Relaxed structures from a DFT study of these cases:
- N on Si's site with added H near the interface of SiO2 on Si0.75Ge0.25(001) strained to Si
- N on Si's site near the interface of SiO2 on Si0.75Ge0.25(001) strained to Si

They can include metastable forms and reference structures, such as a clean host or a free molecule. Learned potentials proposed many of the starting structures, and made any amorphous part.

A periodic cell (Ge20H7NO69Si112, charge +2), relaxed in r2SCAN:
209
Lattice="10.8886 0 0 0 10.8886 0 0.5327 0.1803 30.2467" pbc="T T T"
O 2.842 8.197 0.141
O 8.356 2.715 0.242
Si 4.425 4.12 0.637
Si 1.676 7.109 0.567
Si 3.957 9.325 0.607
Si 1.297 1.275 0.687
Si 7.275 1.574 0.741
Si 7.477 7.372 0.737
Si 9.162 9.1 0.726
Si 9.473 3.782 0.821
Si 2.834 5.424 1.829
Si 0.122 8.211 1.946
Si 5.611 8.207 1.919
Si 2.85 0.043 1.951
Si 5.714 2.775 2.044
Si 8.35 5.526 1.952
Si 8.322 10.855 2.071
Si 0.082 2.612 2.162
Si 4.234 6.78 3.229
Si 4.249 1.403 3.295
Si 1.536 4.075 3.294
Si 9.737 6.808 3.349
Si 1.501 9.554 3.318
Si 7.035 4.151 3.377
Si 6.891 9.554 3.379
Si 9.644 1.279 3.49
Si 2.908 8.175 4.628
Si 2.918 2.766 4.68
Ge 0.179 5.415 4.732
Ge 5.57 5.455 4.716
Si 8.345 8.196 4.683
Si 8.348 2.756 4.759
Ge 0.156 10.822 4.814
Ge 5.546 10.914 4.757
Ge 1.564 1.393 6.103
Ge 6.969 1.403 6.146
Si 4.238 4.076 6.124
Si 9.706 4.062 6.142
Ge 1.581 6.83 6.098
Ge 6.988 6.85 6.101
Si 4.2 9.503 6.102
Si 9.665 9.475 6.175
Si 0.173 2.723 7.51
Si 5.595 2.758 7.523
Si 2.917 5.446 7.512
Si 8.355 5.45 7.471
Si 0.193 8.158 7.516
Si 5.59 8.198 7.49
Si 2.896 10.883 7.486
Si 8.325 10.874 7.52
Si 4.226 1.377 8.835
Si 1.562 4.055 8.847
Si 7.005 4.107 8.838
Si 9.702 6.803 8.835
Si 9.698 1.356 8.855
Si 4.271 6.822 8.868
Si 1.588 9.509 8.868
Si 6.948 9.526 8.875
Si 2.925 2.735 10.24
Si 8.363 2.765 10.195
Ge 11.057 5.414 10.217
Si 8.333 8.142 10.192
Ge 11.057 10.844 10.228
Ge 5.541 10.897 10.248
Ge 5.628 5.441 10.256
Si 2.992 8.215 10.278
Ge 1.598 1.32 11.624
Ge 6.918 1.476 11.573
Si 9.728 4.046 11.622
Si 4.272 4.065 11.645
Ge 1.627 6.766 11.584
Si 9.659 9.462 11.572
Ge 7.034 6.807 11.688
Si 4.325 9.526 11.776
Si 8.319 10.953 12.803
Si 11.016 8.066 12.915
Si 0.252 2.743 12.957
Si 3.027 5.479 13.034
Si 5.588 2.78 13.1
Si 8.338 5.334 13.062
Si 2.864 10.839 13.12
Si 5.834 8.262 13.155
Si 9.63 1.423 14.137
Si 1.655 4.058 14.297
Si 9.871 6.558 14.253
Si 1.376 9.393 14.342
Si 4.26 1.355 14.433
Si 4.364 6.922 14.389
Si 6.968 4.099 14.54
Si 7.312 9.723 14.499
Si 10.308 10.398 15.221
N 8.834 9.433 15.518
Si 8.282 2.515 15.716
Si 2.788 8.093 15.7
Si 2.976 2.789 15.791
Ge 11.114 5.281 15.796
Ge 5.778 5.736 15.924
Ge 5.588 10.848 15.858
O 10.825 0.113 16.813
O 1.988 1.866 16.786
Si 9.983 3.507 16.926
Si 4.145 4.449 17.099
Si 1.799 6.48 17.103
Si 3.924 9.577 17.063
Si 7.194 1.016 17.249
Si 8.464 9.104 17.203
Si 0.496 1.706 17.374
O 2.95 5.446 17.647
H 10.745 10.352 17.551
H 2.987 10.581 17.639
Ge 6.888 7.312 17.672
O 8.058 10.601 17.794
O 9.872 8.743 18.015
H 9.655 3.893 18.314
O 4.936 3.796 18.352
O 1.05 7.139 18.381
O 6.829 1.964 18.514
Si 5.18 8.584 18.729
O 0.402 1.28 18.905
Si 10.538 7.605 19.031
O 7.444 4.482 19.106
Si 6.273 3.35 19.151
O 9.531 6.337 19.152
Si 7.942 6.008 19.431
O 5.758 9.901 19.526
O 4.541 7.588 19.854
O 10.904 8.285 20.432
Si 10.896 1.299 20.48
O 9.287 1.213 20.729
O 5.81 3.093 20.653
O 0.602 2.67 21.032
O 7.749 6.287 21.015
Si 5.549 10.449 21.049
O 4.546 0.818 21.122
O 0.651 10.819 21.064
O 3.213 3.037 21.258
Si 4.652 2.381 21.538
Si 4.49 7.701 21.483
Si 10.841 9.44 21.569
O 6.977 10.961 21.572
O 1.547 5.013 21.738
O 9.265 9.724 21.828
Si 8.537 0.283 21.852
Si 1.759 3.397 21.891
O 2.981 7.317 21.893
O 4.909 9.218 21.891
O 5.505 6.678 22.195
Si 6.994 6.11 22.453
Si 2.304 6.082 22.689
O 6.969 4.552 22.896
O 0.707 9.007 22.903
O 5.152 2.577 23.06
O 8.729 0.971 23.287
O 1.563 2.829 23.382
O 3.485 5.239 23.4
O 7.692 6.983 23.619
O 1.327 6.656 23.831
Si 6.195 3.514 23.883
H 2.037 3.218 24.126
Si 0.63 8.065 24.212
O 9.991 7.779 24.56
Si 8.084 1.201 24.748
O 7.194 2.551 24.699
Si 3.932 5.117 24.942
O 5.371 4.397 24.958
Si 8.556 7.221 24.972
O 7.184 10.784 25.136
O 1.359 8.774 25.444
O 2.775 4.17 25.574
O 4.024 6.58 25.599
O 8.706 5.802 25.75
O 9.313 1.432 25.769
O 7.906 8.345 25.944
O 5.4 8.857 25.967
H 2.875 10.671 26.134
Si 6.858 9.56 26.159
O 0.743 2.698 26.412
Si 4.51 7.69 26.676
Si 2.146 9.509 26.65
Si 10.138 2.246 26.889
Si 2.022 3.567 26.87
O 9.332 3.615 27.234
Si 8.946 5.193 27.231
O 3.199 8.425 27.28
O 3.087 2.622 27.631
O 6.925 10.211 27.647
O 5.234 4.198 27.674
O 1.622 4.821 27.797
O 5.372 6.879 27.797
O 1.079 10.007 27.764
O 10.156 6.041 27.937
O 5.378 1.487 27.965
O 10.326 1.219 28.137
O 7.574 5.378 28.057
Si 4.553 2.843 28.266
Si 5.995 5.481 28.337
Si 6.156 0.267 28.706
Si 0.575 5.56 28.771
Si 11.013 10.791 28.797
O 9.916 9.749 29.399
O 1.377 6.766 29.495
O 5.105 10.23 29.524
H 7.732 7.315 29.55
O 7.229 0.958 29.694
O 10.948 4.476 29.848
H 2.351 2.395 29.943
O 4.435 3.118 29.864
O 5.769 5.39 29.951
O 0.949 0.34 30.12

A periodic cell (Ge20H7NO69Si112, charge +1, net moment 1 μB), relaxed in r2SCAN:
209
Lattice="10.8886 0 0 0 10.8886 0 0.5327 0.1803 30.2467" pbc="T T T"
O 2.848 8.212 0.133
O 8.357 2.729 0.24
Si 4.44 4.129 0.647
Si 1.685 7.125 0.578
Si 3.967 9.336 0.609
Si 1.311 1.294 0.698
Si 7.489 7.388 0.748
Si 9.177 9.112 0.74
Si 7.283 1.584 0.754
Si 9.47 3.795 0.833
Si 2.841 5.433 1.827
Si 5.617 8.22 1.921
Si 2.861 0.056 1.952
Si 8.356 5.54 1.961
Si 0.135 8.222 1.956
Si 5.725 2.785 2.052
Si 8.33 10.866 2.075
Si 0.082 2.624 2.165
Si 4.24 6.791 3.234
Si 4.255 1.415 3.304
Si 1.54 4.086 3.297
Si 1.51 9.57 3.328
Si 7.041 4.166 3.39
Si 9.746 6.818 3.357
Si 6.896 9.566 3.385
Si 9.649 1.29 3.499
Si 2.914 8.187 4.63
Si 2.921 2.777 4.682
Ge 0.186 5.425 4.737
Ge 5.571 5.465 4.722
Si 8.35 8.206 4.683
Ge 5.551 0.036 4.761
Si 8.354 2.769 4.762
Ge 0.161 10.837 4.818
Ge 1.564 1.411 6.111
Ge 6.974 1.417 6.15
Si 4.236 4.089 6.132
Si 9.71 4.074 6.149
Ge 1.586 6.843 6.104
Ge 6.992 6.864 6.105
Si 4.203 9.514 6.109
Si 9.667 9.484 6.174
Si 0.177 2.738 7.516
Si 5.598 2.771 7.522
Si 2.917 5.457 7.516
Si 8.357 5.462 7.472
Si 0.192 8.171 7.516
Si 5.594 8.208 7.491
Si 2.892 10.893 7.486
Si 8.328 10.881 7.514
Si 4.221 1.393 8.83
Si 9.694 1.363 8.85
Si 7.005 4.122 8.841
Si 9.702 6.817 8.841
Si 1.554 4.08 8.861
Si 4.268 6.84 8.872
Si 1.583 9.52 8.875
Si 6.95 9.539 8.878
Si 2.926 2.75 10.233
Si 8.364 2.768 10.184
Ge 11.056 5.438 10.226
Si 8.335 8.16 10.196
Ge 5.526 10.905 10.24
Ge 11.051 10.854 10.229
Ge 5.631 5.46 10.255
Si 2.985 8.22 10.283
Ge 1.592 1.34 11.615
Ge 6.901 1.488 11.556
Si 4.259 4.098 11.641
Si 9.708 4.061 11.611
Ge 1.59 6.821 11.615
Si 9.658 9.478 11.588
Ge 7.034 6.822 11.696
Si 4.311 9.543 11.78
Si 8.302 0.084 12.787
Si 0.252 2.772 12.933
Si 8.363 5.354 13.045
Si 3.007 5.504 13.026
Si 10.991 8.093 12.961
Si 5.577 2.797 13.078
Si 2.834 10.845 13.119
Si 5.84 8.289 13.16
Si 9.641 1.425 14.084
Si 1.64 4.08 14.3
Si 9.749 6.669 14.349
Si 4.228 1.386 14.4
Si 4.344 6.957 14.381
Si 1.333 9.446 14.387
Si 6.971 4.114 14.499
Si 7.318 9.763 14.508
Si 10.337 10.524 15.359
N 8.803 9.577 15.6
Si 8.356 2.58 15.666
Si 2.773 8.132 15.711
Si 2.948 2.79 15.782
Ge 11.097 5.306 15.754
Ge 5.558 10.864 15.8
Ge 5.75 5.717 15.879
O 10.759 0.238 16.829
O 2.006 1.867 16.792
Si 10.046 3.522 16.934
Si 7.136 1.136 17.107
Si 4.112 4.457 17.07
Si 1.771 6.49 17.078
Si 3.938 9.606 17.078
Si 8.477 9.014 17.187
Si 0.493 1.656 17.362
O 2.939 5.471 17.626
Ge 6.888 7.242 17.63
H 3.042 10.607 17.715
O 7.867 10.554 17.916
O 9.768 8.67 18.109
H 9.608 3.927 18.282
O 4.9 3.835 18.351
O 1.027 7.13 18.376
O 6.764 1.967 18.455
Si 5.212 8.543 18.69
H 7.267 10.373 18.701
O 0.495 1.447 18.951
Si 6.227 3.352 19.128
O 7.419 4.453 19.13
Si 10.519 7.551 19.053
O 9.538 6.258 19.182
Si 7.944 5.973 19.427
O 5.921 9.82 19.544
O 4.531 7.591 19.826
Si 10.912 1.264 20.468
O 10.892 8.185 20.479
O 5.772 3.054 20.627
O 9.29 1.135 20.691
O 7.74 6.28 21.011
O 0.653 10.748 20.992
O 4.583 0.755 21.083
Si 5.592 10.394 21.064
O 0.542 2.568 21.228
O 3.18 2.93 21.284
Si 4.643 2.32 21.524
Si 4.473 7.658 21.453
Si 10.861 9.389 21.557
O 7.005 10.913 21.611
O 1.546 4.931 21.783
Si 8.576 0.245 21.862
O 2.967 7.259 21.856
O 4.907 9.173 21.87
O 9.289 9.681 21.857
Si 1.753 3.316 21.973
O 5.486 6.635 22.164
Si 6.978 6.083 22.437
Si 2.304 6.036 22.687
O 6.956 4.52 22.868
O 0.747 9.004 22.903
O 5.168 2.518 23.04
O 8.774 0.962 23.28
O 3.501 5.224 23.406
O 1.649 2.795 23.489
O 7.641 6.952 23.627
O 1.336 6.637 23.824
Si 6.197 3.475 23.86
H 2.12 3.237 24.204
Si 0.624 8.041 24.194
O 9.97 7.749 24.473
Si 8.123 1.196 24.74
O 7.216 2.533 24.673
O 5.376 4.349 24.943
Si 3.961 5.114 24.945
Si 8.548 7.204 24.951
O 7.229 10.778 25.134
O 1.304 8.724 25.468
O 2.791 4.207 25.606
O 4.093 6.585 25.573
O 8.721 5.795 25.74
O 9.35 1.447 25.756
O 7.93 8.338 25.934
O 5.428 8.871 25.975
H 2.848 10.63 26.067
Si 6.891 9.562 26.165
O 0.763 2.723 26.437
Si 2.131 9.485 26.634
Si 4.537 7.694 26.67
Si 10.158 2.255 26.896
Si 2.046 3.584 26.9
O 9.335 3.616 27.233
Si 8.964 5.198 27.228
O 3.205 8.412 27.249
O 3.119 2.626 27.63
O 6.957 10.219 27.648
O 5.263 4.205 27.67
O 1.656 4.828 27.839
O 5.387 6.886 27.799
O 1.098 10.012 27.761
O 10.185 6.043 27.912
O 5.406 1.491 27.958
O 10.337 1.216 28.13
O 7.594 5.398 28.053
Si 4.585 2.848 28.269
Si 6.016 5.49 28.345
Si 6.178 0.271 28.711
Si 0.586 5.575 28.786
Si 11.033 10.796 28.802
O 9.94 9.756 29.407
O 1.374 6.791 29.502
O 5.119 10.231 29.515
H 7.749 7.333 29.558
O 7.243 0.965 29.699
O 4.465 3.125 29.862
O 10.936 4.495 29.85
H 2.367 2.425 29.962
O 5.788 5.396 29.953
O 0.98 0.361 30.105

A periodic cell (Ge20H7NO69Si112, charge +1, net moment 1 μB), relaxed in r2SCAN:
209
Lattice="10.8886 0 0 0 10.8886 0 0.5327 0.1803 30.2467" pbc="T T T"
O 2.843 8.194 0.138
O 8.355 2.713 0.239
Si 4.43 4.118 0.649
Si 1.68 7.105 0.578
Si 3.958 9.32 0.616
Si 1.304 1.277 0.7
Si 7.484 7.372 0.746
Si 9.169 9.099 0.737
Si 7.277 1.572 0.752
Si 9.472 3.778 0.828
Si 2.836 5.42 1.834
Si 5.613 8.204 1.922
Si 2.853 0.038 1.957
Si 8.355 5.523 1.955
Si 0.128 8.206 1.951
Si 5.72 2.773 2.05
Si 8.323 10.852 2.074
Si 0.079 2.609 2.167
Si 4.239 6.774 3.237
Si 4.253 1.399 3.303
Si 1.538 4.069 3.3
Si 1.505 9.549 3.328
Si 7.041 4.149 3.388
Si 9.743 6.801 3.354
Si 6.894 9.549 3.385
Si 9.647 1.273 3.5
Si 2.912 8.169 4.632
Si 2.921 2.759 4.683
Ge 0.184 5.409 4.737
Ge 5.573 5.448 4.722
Si 8.35 8.189 4.681
Si 8.353 2.752 4.761
Ge 0.16 10.818 4.819
Ge 5.55 10.908 4.761
Ge 1.567 1.39 6.111
Si 4.238 4.07 6.132
Si 9.71 4.056 6.149
Ge 1.587 6.823 6.105
Ge 6.995 6.846 6.104
Si 4.203 9.496 6.109
Ge 6.975 1.399 6.151
Si 9.667 9.464 6.175
Si 0.179 2.717 7.514
Si 5.601 2.753 7.524
Si 2.919 5.437 7.516
Si 8.359 5.445 7.473
Si 0.193 8.151 7.518
Si 5.596 8.19 7.491
Si 2.896 10.874 7.489
Si 8.33 10.863 7.515
Si 4.228 1.372 8.836
Si 7.009 4.103 8.842
Si 9.706 6.796 8.844
Si 9.698 1.343 8.852
Si 1.558 4.055 8.858
Si 4.274 6.819 8.871
Si 1.586 9.501 8.873
Si 6.953 9.52 8.878
Si 2.93 2.729 10.235
Si 8.371 2.752 10.186
Ge 11.06 5.408 10.224
Si 8.335 8.139 10.195
Ge 11.057 10.834 10.231
Ge 5.541 10.89 10.247
Ge 5.635 5.438 10.258
Si 2.992 8.203 10.277
Ge 1.598 1.319 11.622
Ge 6.914 1.478 11.569
Si 9.712 4.04 11.619
Si 4.267 4.07 11.644
Ge 1.605 6.79 11.6
Si 9.658 9.46 11.584
Ge 7.04 6.8 11.698
Si 4.32 9.522 11.774
Si 8.313 10.957 12.8
Si 0.258 2.748 12.943
Si 10.992 8.049 12.931
Si 3.019 5.482 13.022
Si 5.584 2.782 13.097
Si 8.364 5.33 13.052
Si 2.86 10.834 13.119
Si 5.84 8.269 13.155
Si 9.635 1.431 14.124
Si 1.654 4.061 14.3
Si 9.756 6.646 14.347
Si 1.361 9.392 14.336
Si 4.259 1.351 14.431
Si 4.359 6.925 14.378
Si 6.975 4.105 14.521
Si 7.307 9.736 14.503
Si 10.308 10.413 15.22
N 8.823 9.478 15.533
Si 8.287 2.521 15.708
Si 2.777 8.09 15.691
Si 2.98 2.79 15.777
Ge 11.109 5.286 15.754
Ge 5.78 5.738 15.91
Ge 5.588 10.85 15.859
O 10.824 0.138 16.814
O 1.994 1.881 16.794
Si 9.988 3.527 16.913
Si 4.142 4.456 17.083
Si 1.781 6.468 17.081
Si 3.915 9.574 17.053
Si 7.194 1.027 17.241
Si 8.459 9.127 17.208
Si 0.497 1.729 17.368
H 10.754 10.374 17.549
O 2.943 5.447 17.636
H 2.983 10.578 17.637
Ge 6.886 7.326 17.659
O 8.049 10.616 17.819
O 9.867 8.758 18.022
H 9.641 3.9 18.301
O 4.923 3.813 18.353
O 1.044 7.139 18.369
O 6.822 1.98 18.506
Si 5.173 8.585 18.718
O 0.407 1.304 18.905
Si 10.536 7.609 19.017
Si 6.263 3.362 19.141
O 7.431 4.497 19.116
O 9.524 6.345 19.154
Si 7.932 6.026 19.422
O 5.746 9.901 19.528
O 4.539 7.589 19.853
O 10.908 8.279 20.427
Si 10.891 1.301 20.472
O 5.8 3.095 20.646
O 9.283 1.21 20.726
O 7.747 6.301 21.014
Si 5.544 10.445 21.047
O 4.543 0.816 21.131
O 0.589 2.664 21.055
O 0.646 10.819 21.052
O 3.205 3.03 21.266
Si 4.649 2.382 21.533
Si 4.488 7.7 21.477
Si 10.841 9.437 21.556
O 6.973 10.954 21.575
O 1.541 5.008 21.746
Si 8.534 0.278 21.846
O 9.265 9.72 21.824
Si 1.753 3.392 21.901
O 2.979 7.313 21.893
O 4.905 9.216 21.895
O 5.5 6.677 22.198
Si 6.993 6.116 22.447
Si 2.302 6.081 22.69
O 6.973 4.556 22.892
O 0.708 9.011 22.895
O 5.153 2.582 23.056
O 8.727 0.964 23.283
O 1.564 2.832 23.396
O 3.481 5.238 23.405
O 7.685 6.984 23.622
O 1.323 6.66 23.829
Si 6.197 3.517 23.876
H 2.043 3.224 24.135
Si 0.628 8.071 24.204
O 9.987 7.788 24.548
Si 8.086 1.201 24.744
O 7.197 2.553 24.69
Si 3.935 5.117 24.945
O 5.375 4.399 24.954
Si 8.555 7.225 24.97
O 7.185 10.788 25.141
O 1.355 8.779 25.437
O 2.781 4.17 25.581
O 4.028 6.582 25.597
O 8.716 5.808 25.748
O 9.318 1.437 25.761
O 7.909 8.349 25.945
O 5.403 8.857 25.971
H 2.874 10.669 26.13
Si 6.859 9.563 26.165
O 0.747 2.699 26.415
Si 2.142 9.51 26.648
Si 4.51 7.689 26.678
Si 10.14 2.247 26.889
Si 2.026 3.568 26.878
O 9.333 3.617 27.226
Si 8.95 5.196 27.231
O 3.195 8.423 27.274
O 3.09 2.622 27.636
O 5.236 4.196 27.673
O 6.927 10.213 27.651
O 1.622 4.823 27.799
O 5.369 6.876 27.798
O 1.075 10.01 27.756
O 10.159 6.04 27.938
O 5.378 1.483 27.966
O 7.573 5.381 28.047
O 10.321 1.216 28.131
Si 4.558 2.841 28.273
Si 5.996 5.479 28.342
Si 6.156 0.266 28.716
Si 0.576 5.558 28.781
Si 11.015 10.793 28.801
O 9.923 9.751 29.405
O 1.378 6.763 29.5
O 5.104 10.225 29.526
H 7.741 7.316 29.557
O 7.229 0.96 29.697
O 10.945 4.468 29.846
O 4.444 3.118 29.867
H 2.362 2.405 29.965
O 5.774 5.386 29.952
O 0.963 0.352 30.106

A periodic cell (Ge20H7NO69Si112, charge +1, net moment 1 μB), relaxed in r2SCAN:
209
Lattice="10.8886 0 0 0 10.8886 0 0.5327 0.1803 30.2467" pbc="T T T"
O 2.843 8.194 0.135
O 8.357 2.713 0.238
Si 1.68 7.106 0.577
Si 3.959 9.32 0.614
Si 1.302 1.28 0.704
Si 4.43 4.118 0.652
Si 7.482 7.372 0.744
Si 9.167 9.098 0.734
Si 7.278 1.573 0.753
Si 9.472 3.78 0.826
Si 2.835 5.421 1.833
Si 0.127 8.206 1.948
Si 5.613 8.204 1.921
Si 2.853 0.038 1.955
Si 8.354 5.523 1.953
Si 5.72 2.772 2.05
Si 8.323 10.852 2.072
Si 0.081 2.615 2.168
Si 4.237 6.776 3.236
Si 4.251 1.399 3.302
Si 1.538 4.073 3.303
Si 1.503 9.549 3.326
Si 7.039 4.15 3.386
Si 9.741 6.802 3.352
Si 6.892 9.55 3.384
Si 9.647 1.274 3.496
Si 2.909 8.169 4.63
Si 2.919 2.759 4.683
Ge 0.18 5.411 4.738
Ge 5.57 5.448 4.72
Si 8.347 8.189 4.679
Si 8.351 2.751 4.759
Ge 0.158 10.818 4.815
Ge 5.547 10.908 4.76
Ge 1.562 1.389 6.109
Ge 6.972 1.4 6.149
Si 4.235 4.071 6.13
Si 9.706 4.055 6.147
Ge 1.583 6.825 6.104
Ge 6.991 6.846 6.103
Si 4.199 9.496 6.107
Si 9.664 9.465 6.172
Si 0.174 2.715 7.513
Si 5.596 2.753 7.522
Si 2.915 5.437 7.514
Si 8.355 5.444 7.47
Si 0.189 8.153 7.516
Si 5.59 8.189 7.488
Si 2.891 10.873 7.487
Si 8.326 10.863 7.512
Si 4.22 1.373 8.831
Si 7.004 4.103 8.84
Si 9.701 6.797 8.84
Si 9.693 1.341 8.851
Si 1.552 4.056 8.855
Si 4.268 6.818 8.87
Si 1.58 9.5 8.874
Si 6.948 9.521 8.873
Si 2.921 2.728 10.232
Si 8.364 2.751 10.184
Ge 11.053 5.409 10.221
Si 8.329 8.14 10.19
Ge 11.051 10.832 10.232
Ge 5.533 10.889 10.239
Ge 5.629 5.437 10.257
Si 2.983 8.198 10.277
Ge 1.588 1.322 11.62
Ge 6.906 1.474 11.561
Si 9.707 4.039 11.616
Si 4.259 4.068 11.64
Ge 1.594 6.787 11.603
Si 9.652 9.452 11.584
Ge 7.036 6.8 11.693
Si 4.312 9.523 11.767
Si 8.312 10.961 12.789
Si 0.246 2.748 12.946
Si 10.983 8.045 12.939
Si 8.36 5.332 13.048
Si 3.008 5.472 13.023
Si 5.576 2.778 13.09
Si 5.833 8.27 13.145
Si 2.849 10.83 13.111
Si 9.624 1.425 14.119
Si 1.647 4.051 14.309
Si 1.337 9.41 14.331
Si 4.245 1.353 14.42
Si 9.755 6.631 14.357
Si 4.348 6.929 14.365
Si 6.972 4.101 14.508
Si 7.305 9.739 14.485
Si 10.331 10.464 15.295
N 8.82 9.487 15.528
Si 8.289 2.533 15.698
Si 2.761 8.098 15.667
Si 2.95 2.756 15.792
Ge 11.086 5.248 15.773
Ge 5.576 10.852 15.844
Ge 5.757 5.719 15.887
O 1.978 1.821 16.776
O 10.808 10.956 16.834
Si 10.017 3.444 16.933
Si 1.776 6.462 17.048
Si 3.903 9.574 17.038
Si 4.12 4.443 17.084
Si 7.172 1.056 17.22
Si 8.361 9.167 17.158
Si 0.475 1.565 17.345
O 2.936 5.456 17.63
H 2.98 10.573 17.641
Ge 6.864 7.316 17.658
O 8.004 10.627 17.825
H 10.464 9.638 17.867
O 9.886 8.832 18.062
H 9.646 3.854 18.307
O 4.914 3.845 18.37
O 1.057 7.169 18.351
O 6.805 2.002 18.494
Si 5.154 8.595 18.709
O 0.46 1.3 18.927
Si 6.253 3.377 19.144
O 7.426 4.514 19.128
O 9.514 6.398 19.136
Si 10.593 7.582 19.08
Si 7.919 6.041 19.427
O 5.729 9.905 19.522
O 4.525 7.593 19.842
Si 10.912 1.301 20.47
O 10.95 8.296 20.454
O 5.799 3.097 20.65
O 9.299 1.187 20.713
O 7.776 6.315 21.022
Si 5.55 10.439 21.047
O 0.577 2.668 21.083
O 0.67 10.83 21.092
O 4.557 0.813 21.151
O 3.204 3.02 21.278
Si 4.654 2.382 21.542
Si 4.489 7.696 21.468
Si 10.871 9.456 21.6
O 6.992 10.927 21.56
Si 8.548 0.271 21.84
O 1.551 5.008 21.751
O 9.29 9.713 21.843
Si 1.753 3.388 21.912
O 2.983 7.311 21.896
O 4.914 9.206 21.893
O 5.505 6.661 22.167
Si 6.998 6.117 22.446
Si 2.315 6.075 22.697
O 6.986 4.556 22.887
O 0.736 9.011 22.93
O 5.162 2.589 23.063
O 8.728 0.969 23.273
O 1.571 2.841 23.413
O 3.498 5.237 23.408
O 7.663 6.99 23.631
O 1.339 6.65 23.841
Si 6.211 3.522 23.878
H 2.062 3.23 24.146
Si 0.633 8.051 24.226
O 9.984 7.761 24.522
Si 8.096 1.203 24.74
O 7.211 2.557 24.691
Si 3.951 5.12 24.95
O 5.395 4.409 24.956
Si 8.55 7.221 24.971
O 7.195 10.791 25.137
O 1.331 8.742 25.483
O 2.798 4.17 25.585
O 4.037 6.586 25.598
O 8.705 5.805 25.75
O 9.334 1.434 25.75
O 7.927 8.358 25.945
O 5.418 8.856 25.969
H 2.862 10.649 26.104
Si 6.871 9.568 26.165
O 0.756 2.7 26.411
Si 4.525 7.69 26.681
Si 2.144 9.499 26.661
Si 10.15 2.244 26.883
Si 2.034 3.568 26.879
O 9.339 3.613 27.218
Si 8.953 5.19 27.231
O 3.213 8.426 27.281
O 3.095 2.619 27.636
O 6.934 10.217 27.649
O 5.24 4.194 27.674
O 1.629 4.823 27.797
O 5.386 6.874 27.796
O 1.098 10.016 27.779
O 10.165 6.037 27.928
O 5.382 1.483 27.966
O 10.329 1.213 28.123
O 7.58 5.368 28.056
Si 4.561 2.84 28.276
Si 6.003 5.474 28.346
Si 6.16 0.266 28.717
Si 0.579 5.558 28.777
Si 11.017 10.794 28.808
O 9.923 9.748 29.4
O 1.38 6.764 29.496
O 5.109 10.222 29.523
H 7.739 7.317 29.555
O 7.232 0.961 29.697
O 10.943 4.468 29.84
O 4.444 3.118 29.868
H 2.36 2.396 29.957
O 5.775 5.385 29.954
O 0.945 0.358 30.124
